amorphous-phase InGaZnO4, Zn atom (bonded to 4 O; 2.65 Å from the defect) at an O vacancy holding two H (charge +2; as one H on metal and a hydroxyl; the missing O was bonded to 1 Ga and 3 Zn; nearest metals Zn at 1.8 Å, Zn at 1.9 Å, Zn at 2.7 Å, Ga at 3.1 Å and In at 3.4 Å) by r²SCAN (remark: not checked against measurements; a learned potential made the glass; without the cell's charged background, about 0.2 eV higher per unit of positive charge; with the core hole its sign may differ) -> Zn 1s XPS binding energy shift (initial-state approximation) referenced to the mean of all Zn sites in the defect-free film 0.52 eV, initial-state chemical shift of the Zn 1s XPS binding energy from the same atom's defect-free value 0.32 eV
cation-deficient wurtzite GaN with 2.08% of cation sites vacant to compensate Zr on 6.25% of cation sites, 0 GPa, Ga44Zr3N48 quasirandom supercell, single configuration by LDA (remark: not checked against measurements) -> electromechanical coupling factor kt² 2.5 %
F-covered Mo(111) surface (atomic F adlayer), surface cell area 1.2 nm² by optB88-vdW//rev-vdW-DF2 -> average formation energy per adsorbed species at 0.8 per square nanometre, relative to F2 in the gas phase -4.25 eV, average formation energy per adsorbed species at 2.5 per square nanometre, relative to F2 in the gas phase -4.29 eV, average formation energy per adsorbed species at 5.8 per square nanometre, relative to F2 in the gas phase -4.32 eV, average formation energy per adsorbed species at 8.3 per square nanometre, relative to F2 in the gas phase -4.23 eV, average formation energy per adsorbed species at 11.6 per square nanometre, relative to F2 in the gas phase -3.96 eV, average formation energy per adsorbed species at 14.1 per square nanometre, relative to F2 in the gas phase -3.78 eV
pristine Pt(111), O atom (in C5MoO5; bonded to C; O-C 1.14 Å; one of 2 alike) of the adsorbed product of the step Mo(CO)6 → Mo(CO)5* + CO*, adsorbed at an areal density of 0.94/nm² by r2SCAN on r2SCAN+rVV10 geometries (remark: the program warned about the relaxation's electronic state; the product may have lower forms) -> atoms-in-molecules (AIM) charge on O in the ground state -1.12 e, net Bader charge of the core-ionized oxygen atom, core-hole charge included -0.72 e, adsorbate Bader electron gain in the core-hole state (overstates charge transfer) 0.85, peak-to-peak variation of the initial-state oxygen 1s shift among like atoms 0.47 eV
amorphous Ga-Zn-O with Ga:Zn = 5:1, O atom (bonded to 2 Ga and 1 Zn; 3.17 Å from the defect) at an O vacancy holding two H (charge +2; as one H on metal and a hydroxyl; the missing O was bonded to 2 Ga and 2 Zn; nearest metals Ga at 1.8 Å, Zn at 2.2 Å, Ga at 2.3 Å, Zn at 2.5 Å and Ga at 3.2 Å) by r²SCAN (remark: not checked against measurements; a learned potential made the glass; without the cell's charged background, about 0.2 eV higher per unit of positive charge; with the core hole its sign may differ) -> O 1s XPS binding energy shift (initial-state approximation) referenced to the mean of all O sites in the defect-free film -0.18 eV, initial-state chemical shift of the O 1s XPS binding energy from the same atom's defect-free value 0.28 eV
SiClF* → SiCl* + F* step on the Ni-terminated δ-Ni2Si(100) slab (axes b < a < c) by harmonic transition-state theory on rev-vdW-DF2 (remark: this method missed its lab check on barriers) -> log10 of the rate constant of the forward reaction in s⁻¹ at 200 °C 2.0, log10 of the rate constant of the forward reaction in s⁻¹ at 300 °C 3.9, log10 of the rate constant of the forward reaction in s⁻¹ at 400 °C 5.3, lg(k_rev/s⁻¹) at 300 °C, site-normalised, unit coverages 8.7
beta-silicon nitride in P6_3/m, hexagonal, P(Si)-H(i) pair, net magnetization 0 μB (q = 0), 1 μB (q = -1) by HISS (remark: it has rearranged away from the named sites; one charge is never the lowest (negative U); this method missed its lab check) -> (0/-) acceptor level above the valence band 5.06 eV, (0/-) acceptor level below the conduction band 1.57 eV
CH2OH on CO-precovered Rh(111) (9.9 CO/nm²), surface cell area 1.01 nm² by rev-vdW-DF2 -> adsorbate net charge from Bader charge analysis 0.18 e, Δφ on adsorption -0.39 eV, highest harmonic wavenumber of the adsorbate 3420 cm-1
Ag (silver) in Fm-3m, cubic, free-standing (110) nanofilm (thickness 1.74 nm), at 300 K, for charge transport in the [001] direction in a slab of 12 atomic planes by r²SCAN (remark: not checked against measurements) -> ballistic conductance per unit width at E − E_F = -0.2 eV 16.8 G₀/nm, ballistic conductance per unit width at E − E_F = -0.1 eV 17.0 G₀/nm, ballistic conductance per unit width at E − E_F = +0.1 eV 17.4 G₀/nm, ballistic conductance per unit width at E − E_F = +0.2 eV 17.3 G₀/nm
InGaZnO4 (R3m) with Sn on 11.1% of the Zn sites (1.4×10²¹ cm⁻³), crystal with Ga and Zn in separate layers, periodic array of neutral dopants, at the undoped r2SCAN lattice, site symmetry m by r²SCAN (remark: not checked against measurements; the cell's shape limits the site symmetry) -> average bond length around Sn 2.107 Å, smallest interatomic separation between Sn and its nearest neighbors (NN) 2.100 Å, max. Sn NN distance 2.112 Å, off-centre displacement of tin 0.01 Å, mean undoped-host bond length at the substitution site 1.987 Å
gaseous TeHBr, name: bromohydridotellurium by ωB97M-V//ωB97X-D3(BJ) -> Te(5p) character of the hole left by vertical ionisation 83 %, Br(4p) character of the hole left by vertical ionisation 17 %, hole-orbital RMS radius (vertical ionisation) 1.8 Å
clean Si0.5Ge0.5(001)-2×1, band of the Si-H stretch of SiH bonded to two Cl and Si (one mode per cell) at the reacting site after the step SiH2Cl2(g) → SiHCl2* + H* (at the two atoms of one dimer (bare Si and bare Si)), 2.5 nm² cell by r2SCAN+rVV10 (remark: the product may have lower forms) -> harmonic normal-mode frequency 2211 cm-1, fundamental frequency in the Morse oscillator model 2131 cm-1, vibrational wavenumber in the harmonic approximation with hydrogen exchanged for deuterium 1591 cm-1
SiH3 on Ni/Si-terminated NiSi(111) by r2SCAN+rVV10//rev-vdW-DF2 (remark: the same calculation in rev-vdW-DF2 missed its lab check) -> formation energy relative to SiH4(g) and H2(g) -0.97 eV
Si (silicon), Al(i) defect, charge +2, spin 1/2, about Td symmetry, nucleus: Si with 4 Si at 2.35 to 2.36 Å, 4.85 Å from the atom with the most spin, mean of 4 alike by HSE06 -> atomic spin population (Voronoi partitioning) 0.052 electrons, net s-electron spin within the atom's projector augmented-wave sphere 0.006 electrons, p-orbital spin population in the atom's PAW sphere 0.020 electrons
MgCp2 adsorbed on hydroxylated monoclinic ZrO2(-111), with 4.5 bridging OH per nm², coverage 0.75 per nm², intact by r2SCAN+rVV10 (remark: partly dissociated, with a bond stretched by over 18%; a bond of the surface opens) -> Q_Bader(adsorbate), net 0.16 e, ΔE_vac on adsorption 0.56 eV
oxidative addition reaction [Rh(cod)(acac)] + H2 → [RhH2(cod)(acac)] in the gas phase, acac: acetylacetonate, cod: 1,5-cyclooctadiene by r2SCAN-D4//ωB97X-D3(BJ) (remark: the same calculation in ωB97M-V missed its lab check on transition metals' reaction enthalpies; a species has a lower, rearranged form) -> reaction enthalpy ΔH_r (298 K) 47.0 kJ mol⁻¹
monoclinic hafnium oxide, Cr(Hf) defect, spin-1 center in the 0 charge state, symmetry close to C1 by DD-PBE0 on HSE06 geometries -> net unpaired spin on all chromium atoms combined 2.06 electrons, net unpaired spin on all hafnium atoms combined 0.02 electrons, net unpaired spin on all oxygen atoms combined -0.08 electrons
α-molybdenum digermanide, r2SCAN-relaxed structure, b < a < c by r2SCAN + SOC -> ballistic conductance per unit area across the (111) plane 0.0760 ×10¹⁵ S/m²
a free-standing (11-20) film of 10 cation layers cut from wurtzite (P63mc) GaN, with 3 H2O taken up on each face per 29 Å² cell by r2SCAN+rVV10 (remark: not checked against measurements; some molecules are loosely bound and turn easily; sensitive to the arrangement of H) -> distance between cation planes 1 and 2, counting from the side with the higher vacuum potential 1.638 Å, distance between cation planes 2 and 3, counting from the side with the higher vacuum potential 1.568 Å, distance between cation planes 3 and 4, counting from the side with the higher vacuum potential 1.603 Å, distance between cation planes 4 and 5, counting from the side with the higher vacuum potential 1.584 Å, distance between cation planes 5 and 6, counting from the side with the higher vacuum potential 1.597 Å, distance between cation planes 6 and 7, counting from the side with the higher vacuum potential 1.584 Å
4H-SiC in P63mc, interstitial Au by r²SCAN (remark: the spin is unsure; a lower state may be missing) -> N_unpaired (q = +1) 0.0, N_unpaired (q = 0) 1, N_unpaired (q = -1) 0.0, μ_Au in the PAW sphere at defect charge state q = 0 0.01 μB
amorphous In-Zn-O with In:Zn = 1:2, O atom (bonded to 2 In and 2 Zn at 1.94 to 2.20 Å), quenched sample no. 2, free of defects by LAK on r2SCAN geometries (remark: such values missed their lab check; a learned potential made the glass; the sign means little, as η is near 1) -> C_Q (e²qQ/h) of ¹⁷O -1.22 MHz
Pd2Al in Pnma, orthorhombic, r2SCAN-relaxed structure, b < a < c by LAK + Boltzmann transport with a constant relaxation time (remark: the same calculation in r2SCAN missed its lab check on Hall coefficients for a constant mean free path; the mean Hall coefficient's sign depends on the scattering that is assumed) -> ordinary low-field Hall coefficient R_H for B ∥ a at 295 K (negative for electrons) 1.78 ×10⁻¹⁰ m³/C, ordinary low-field Hall coefficient R_H for B ∥ b at 295 K (negative for electrons) -0.510 ×10⁻¹⁰ m³/C, low-field ordinary Hall coeff. (295 K, B ∥ c, n-type negative) 1.81 ×10⁻¹⁰ m³/C, orientationally averaged weak-field ordinary Hall coefficient at 295 K 1.02 ×10⁻¹⁰ m³/C
amorphous oxide with a metal composition of In:Ga:Zn = 1:1:2, O atom (neighbours Ga at 1.82 Å (which has 4 O), Zn at 1.89 Å (3 O), In at 2.11 Å (6 O)), no defects, quench #4, broadening = 1 eV, energy calibrated to expt. ZnO peak by r2SCAN with a full core hole (remark: not checked against measurements; a learned potential made the glass) -> absolute height of the 1st of 3 peaks in the oxygen K-edge absorption spectrum 0.86 Mb, O K-edge XANES peak height (absolute cross section, 2nd of 3 peaks) 0.71 Mb, O K-edge XAS peak height (absolute cross section, 3rd of 3 peaks) 0.81 Mb
an extra Ta atom in amorphous Ta50C25N25, relaxed from the largest voids, mean over sites by PBEsol on r2SCAN geometries (remark: not checked against measurements; a learned potential made the glass; the glass settled further at some sites) -> solution energy with respect to elemental bulk Ta -0.66 eV